Calculated properties

## InGaZnO4 (P2/m), N on O's site next to Si on Ga's site, with its cations ordered, on the O site with 2 Ga + 2 Zn neighbours at a mean 2.03 Å, net spin 1 μB at charge +1 and 0 μB at charge 0
DFT-r2SCAN results
mass-weighted displacement ΔQ between the charge states (+1/0): 3.96 amu^½ Å
largest displacement of an atom between the charge states (+1/0): 0.40 Å

## gaseous Y(NMe2)2(OH), name: bis(dimethylamido)(hydroxo)yttrium
B2GP-PLYP-D3(BJ)//ωB97X-D3(BJ) results
remark: not checked against measurements
vertical ionization energy: 7.53 eV
adiabatic ionization energy: 6.93 eV
vertical electron affinity: 0.14 eV
adiabatic electron affinity: 0.39 eV
anion vertical detachment energy: 0.59 eV

## hexagonal La2O3 (No. 164), point defect Zn_La, charge +2, spin 3/2, about C3v symmetry, nucleus: Zn with 4 O at 2.00 to 2.06 Å, part of the defect, 3.36 Å from the atom with the most spin
DFT-HSE06 results
remark: a lower, rearranged state exists; the ground state is unsure; the isotropic part lacks core polarization
isotropic ⁶⁷Zn hyperfine coupling a: -2.13 MHz
axial ⁶⁷Zn hyperfine coupling b (A∥ = a + 2b): 0.04 MHz

## reaction Rh(hfac)* + H* → Rh* + Hhfac* on Rh(100), Hhfac: hexafluoroacetylacetone (enol), hfac: hexafluoroacetylacetonate
harmonic transition-state theory on rev-vdW-DF2 results
remark: this method missed its lab check on barriers; a bond is so stretched that an adsorbate may be little more than its pieces
log10 of the forward rate constant in s⁻¹ (200 °C, per site at unit coverages): 1.2
log10 of the forward rate constant in s⁻¹ (300 °C, per site at unit coverages): 3.3
log10 of the forward rate constant in s⁻¹ (400 °C, per site at unit coverages): 4.8

## reaction AlH(CH3)2* → Al(CH3)2* + H* on Al-terminated θ-CuAl2(001) precovered with 2.2 hfac per nm², 1.83 nm² cell, hfac: hexafluoroacetylacetonate
optB88-vdW//rev-vdW-DF2 results
remark: the same calculation in rev-vdW-DF2 missed its lab check on clean surfaces' barriers; the layer has a lower arrangement that the search missed; counts from the reactant's rearranged layer; the search may have missed a lower arrangement of the layer; the clean surface's cell may differ in width
energy of the transition state less that on the clean surface, both relative to the gas: 0.17 eV

## amorphous indium zinc oxide with an atomic In:Zn ratio of 1:5, Zn atom (neighbours O at 1.92, 1.94 and 1.95 Å; H at 1.71 Å; nearest metal Zn at 2.92 Å; 1.71 Å from the defect) at interstitial H (charge -1; as H on metal; nearest metals Zn at 1.7 Å, Zn at 1.7 Å, Zn at 1.7 Å, Zn at 3.3 Å and Zn at 3.4 Å)
r2SCAN ΔSCF results
remark: not checked against measurements; a learned potential made the glass; usually not the lowest form at this charge; without the cell's charged background, about 0.2 eV higher per unit of positive charge
core-level Zn 2p binding-energy shift (relative to its element's mean in the defect-free film): -0.29 eV

## Ni2Si (No. 62), vacancy-assisted Fe migration, substitutional on the Ni site, paired with a Ni vacancy, b < a < c setting
RPBE on r2SCAN geometries results
remark: not checked against measurements
solute-vacancy binding energy (positive if they attract): 0.01 eV

## TS of the protolysis SiH2FN(CH3)2(g) + HF(g) → SiHF2N(CH3)2(g) + H2(g), along the singlet reaction coordinate
ωB97X-D3(BJ) results
Si-H distance (breaking bond): 1.69 Å
Si-H Mayer bond order (breaking bond): 0.49
H-F distance (breaking bond): 1.20 Å
H-F Mayer bond order (breaking bond): 0.36
Si-F distance (forming bond): 1.98 Å
Si-F Mayer bond order (forming bond): 0.49

## gaseous ZnMe(OCH2CF3), name: methyl(2,2,2-trifluoroethoxo)zinc
G0W0@ωB97X-D3(BJ)//ωB97X-D3(BJ) results
remark: not checked against measurements
binding energy of occupied level 2 (counted from the highest, with levels of like energy grouped): 10.7 eV
binding energy of occupied level 3 (counted from the highest, with levels of like energy grouped): 11.4 eV
binding energy of occupied level 4 (counted from the highest, with levels of like energy grouped): 14.0 eV
binding energy of occupied level 5 (counted from the highest, with levels of like energy grouped): 14.0 eV
binding energy of occupied level 6 (counted from the highest, with levels of like energy grouped): 14.5 eV
binding energy of occupied level 7 (counted from the highest, with levels of like energy grouped): 15.1 eV

## regular Si-Si bond with added OH near the interface of SiO2 on Si(001) (model 2), in the silicon, 1.9 Å away from interface 1
DFT-r2SCAN results
remark: one site in one model; a lower structure may be missing; not checked against measurements
passivation reaction energy (negative if exothermic) exchanging atoms with O2 molecules and H2 molecules (Fermi level at mid-gap of Si): -3.40 eV
passivation reaction energy (negative if exothermic) from H2O, releasing 1/2 H2 (Fermi level at mid-gap of Si): -0.91 eV

## SiH2CH3 on Si-terminated TaSi2(10-12) with 6.5 I atoms per nm² preadsorbed, slab area 1.53 × 10⁻¹⁴ cm² per cell
RPBE//rev-vdW-DF2 results
remark: the same calculation in rev-vdW-DF2 missed its lab check on clean surfaces; an adsorbed state may be short-lived; the search may have missed a lower arrangement of the layer
formation energy (against CH4(g), SiH4(g) and H2(g)): 1.95 eV
change in adsorption energy from the clean surface (positive if weaker): 1.99 eV

## Ga2O3 (amorphous), Ga atom (bonded to 4 O; 3.64 Å from the defect) at interstitial H (charge -1; as H on metal; nearest metals Ga at 1.6 Å, Ga at 1.8 Å, Ga at 2.8 Å, Ga at 2.8 Å and Ga at 3.0 Å)
HSE06 on r2SCAN geometries results
remark: such values missed their lab check; a learned potential made the glass; usually not the lowest form at this charge; includes a lasting rearrangement of the glass
quadrupole coupling C_Q of ⁷¹Ga: 19.7 MHz

## clean In2O3(111) (bixbyite, space group Ia-3), surface In atom (bonded to 4 O, and to Cl of the adsorbate; 0.8 Å below the adsorbate-free surface's top heavy atom) beside reacted TiCl4 (split into Cl3Ti (on In and O) and Cl (on In)), adsorbed at an areal density of 0.56/nm²
HSE06 ΔSCF on r2SCAN+rVV10 geometries results
remark: its lab check passed, but had no case like this; its calibration, in a metal, may not carry over; other products may be lower
core-level In 3d5/2 binding energy (from the vacuum level of the adsorbate-free surface, calibrated to one measured line): 449.62 eV

## Al (No. 225), Mn on one Al site paired with F displaced from the center of a second, vacant Al site, separated by 4.26 Å, their lattice sites by 2.82 Å, no host atom adjacent to both, 3 Al around F, 108-site supercell
RPBE on rescaled r2SCAN geometries results
remark: the same calculation in r2SCAN missed its lab check on indium's pairs in Cu and Ag; may include binding to the vacancy beside F; may not be converged with the k-mesh
binding energy (positive if they attract): -0.100 eV

## monoclinic HfO2, Lu_Hf–V_O pair, 3-fold Hf-coordinated O site, mean distance 2.08 Å, total magnetic moment 1 μB for q = 0 and 0 μB for q = -1
DFT-r2SCAN results
remark: the host also self-traps holes; such values missed their lab check
emission width at 0 K (hole capture at charge -1): 0.47 eV

## Ga adatom on bare TiN(100)
r2SCAN+rVV10 results
distance to the nearest N atom (at the easiest hop's saddle): 2.46 Å
height above the clean surface's outermost atom (at the easiest hop's saddle): 1.97 Å
Bader charge (at the easiest hop's saddle): 0.00 e
magnitude of its Hirshfeld spin moment (at the easiest hop's saddle): 0.00 μB

## Ge(100)-(2×1), with one H on each dimer atom, etch step (*Ge)2(*GeH)Ge(OH) + H2O(g) → (*Ge)2Ge(OH)2 + *GeH2 (H2O breaking the Ge-Ge dimer bond), 1.28 nm² cell
HSE06-D3(BJ)//r2SCAN+rVV10 with a ωB97M-V cluster correction results
remark: not checked against measurements
adsorption energy before reaction (negative if bound): -0.46 eV
reaction energy (from the separated reactants to the product): -0.29 eV

## SiO2 on strained Si0.75Ge0.25(110), lattice-matched in-plane to Si, Si dangling bond (backed by three Si, a centre of the Pb family) with added O near the interface, z = 0.8 Å into Si0.75Ge0.25, with z = 0 at interface 2
DFT-r2SCAN results
remark: one site in one model; shallow levels aren't counted; a lower structure may be missing; the passivant also bonds to other atoms; the defect moves or rebonds away from this site
stable charge with the Fermi level at the VBM of Si0.75Ge0.25: 1 e
stable charge with the Fermi level at the CBM of Si0.75Ge0.25: 0.00 e

## CH2CHCCH(ads) → CH2CHCC(ads) + H(ads) on Al-terminated Ni2Al3(10-11)
harmonic transition-state theory on optB88-vdW//rev-vdW-DF2 results
remark: the same calculation in rev-vdW-DF2 missed its lab check on barriers
log10 of the forward rate constant in s⁻¹ (200 °C): -2.0
log10 of the forward rate constant in s⁻¹ (300 °C): 0.8
log10 of the forward rate constant in s⁻¹ (400 °C): 2.7
log10 of the backward rate constant in s⁻¹ (300 °C, per site at unit coverages): 2.7
log10 of the reaction probability per collision from the gas (300 °C): 0.0

## BP (No. 216), N replacing P at the coherent twin interface with (111) twin plane, rotational twin, defect charge q = 0
r2SCAN (VASP) results
Bader charge of N (on the site nearest the fault plane): -2.0 e
shortest N-B distance (on the site nearest the fault plane): 1.705 Å
displacement of N off its site (on the site nearest the fault plane): 0.01 Å
Bader charge of N (far from the fault): -2.0 e
shortest N-B distance (far from the fault): 1.703 Å
displacement of N off its site (far from the fault): 0.00 Å

## a single Ru adatom on Au(111) under 1.5% of biaxial compression
r2SCAN+rVV10 results
distance to the nearest Au atom (at its lowest site): 2.61 Å
height above the clean surface's outermost atom (at its lowest site): 1.89 Å
Bader charge (at its lowest site): 0.45 e
magnitude of its Hirshfeld spin moment (at its lowest site): 2.83 μB

## amorphous multicomponent oxide with In, Ga and Zn cations in a mole ratio of 1:4:1, O atom (bonded to 2 Ga and 1 Zn; 3.11 Å from the defect) at an O vacancy (charge 0; the missing O was bonded to 1 In, 1 Ga and 1 Zn; nearest metals Ga at 1.5 Å, In at 1.8 Å, Zn at 2.5 Å, Ga at 3.3 Å and Ga at 3.5 Å)
DFT-r2SCAN results
remark: such values missed their lab check; a learned potential made the glass
quadrupole coupling C_Q of ¹⁷O: 5.72 MHz
field-gradient asymmetry η: 0.38

## amorphous indium zinc oxide with an atomic In:Zn ratio of 1:3, O atom (bonded to 1 In and 3 Zn at 2.01 to 2.13 Å), defect-free, melt-quenched sample 5
HSE06 on r2SCAN geometries results
remark: such values missed their lab check; a learned potential made the glass; the sign means little, as η is near 1
quadrupole coupling C_Q of ¹⁷O: 1.39 MHz

## initially bare Ru(0001), after adsorbing 11.9 I per nm², reaction I(g) → I(surface), 0.76 nm² cell
rev-vdW-DF2//r2SCAN+rVV10 results
remark: r2SCAN+rVV10 missed its lab check; a rebuilt layer, which a real surface needn't reach
mean reaction energy (from zero up to this coverage): -2.22 eV